Computed values

ordered In0.125Al0.875N [Cm], interstitial Na atom (Na_i), an ordered alloy | HSE06 hybrid DFT | shortest Na–N bond length, q = +1: 2.10 Å
GaAl7N8 [Cm], Na on Al's site, an ordered alloy, on the 2a site with 4 N neighbours at a mean 1.90 Å | r2SCAN meta-GGA | shortest Na–N bond length, q = -1: 2.16 Å | Na dopant offset from the lattice site at q = -1: 0.05 Å | shortest Na–N bond length, q = -2: 2.17 Å | Na dopant offset from the lattice site at q = -2: 0.01 Å
sodium ad-atom on a free-standing single sheet of hexagonal BN | HSE06 hybrid DFT (remark: lacks dispersion, which matters here; such sites, shapes and spins missed their lab check) | nearest-neighbor Na–N distance in charge state 0: 4.31 Å | Bader (QTAIM) charge of the Na atom, q = 0: 0.05 e
YAl3N4 [Cm], Na incorporated on the Al sublattice (Na_Al), an ordered alloy, on the 2a site with 4 N neighbours at a mean 1.95 Å | DD-RSH-CAM (remark: this charge state isn't settled) | shortest Na–N bond length, q = -2: 2.27 Å | Na dopant offset from the lattice site at q = -2: 0.09 Å
wurtzite gallium(III) nitride [P63mc], Na incorporated on the Ga sublattice (Na_Ga) | DD-RSH-CAM | shortest Na–N bond length, q = +1: 2.20 Å | Na dopant offset from the lattice site at q = +1: 0.03 Å | shortest Na–N bond length, q = 0: 2.18 Å | Na dopant offset from the lattice site at q = 0: 0.06 Å | shortest Na–N bond length, q = -1: 2.17 Å | Na dopant offset from the lattice site at q = -1: 0.04 Å
ScAl7N8 [Cm], sodium-on-scandium substitution, an ordered alloy | DD-RSH-CAM (remark: this charge state isn't settled) | shortest Na–N bond length, q = +4: 2.28 Å | Na dopant offset from the lattice site at q = +4: 1.29 Å | shortest Na–N bond length, q = -1: 2.14 Å | Na dopant offset from the lattice site at q = -1: 0.06 Å | shortest Na–N bond length, q = -2: 2.15 Å | Na dopant offset from the lattice site at q = -2: 0.05 Å
β-Si3N4 [P63/m], Na on Si's site | DD-RSH-CAM (remark: this charge state isn't settled) | shortest Na–N bond length, q = -2: 2.18 Å | Na dopant offset from the lattice site at q = -2: 1.95 Å | shortest Na–N bond length, q = -3: 2.05 Å | Na dopant offset from the lattice site at q = -3: 0.13 Å
Al7BN8 [Cm], interstitial Na atom (Na_i), an ordered alloy | r2SCAN meta-GGA | shortest Na–N bond length, q = +1: 2.02 Å | shortest Na–B bond length, q = 0: 2.00 Å
wurtzite aluminum nitride, Na incorporated on the Al sublattice (Na_Al) | r2SCAN meta-GGA | shortest Na–N bond length, q = -1: 2.16 Å | Na dopant offset from the lattice site at q = -1: 0.05 Å
hexagonal indium(III) nitride, interstitial Na atom (Na_i) | HSE06 hybrid DFT | shortest Na–N bond length, q = +1: 2.28 Å